| compound | space group | case | functional | B-site bond length averaged over the 3 nearest neighbours [Å] |
|---|---|---|---|---|
| LiHgB<sub>12</sub> | P6/mmm | lattice fixed to that of LiHgC<sub>12</sub> | PBE | 1.432 |